ZrSc7Bi4 (I-42m, #121); PET-OMat-S (machine-learned potential) (remark: without LO-TO splitting); highest Γ-point phonon frequency: 251 cm-1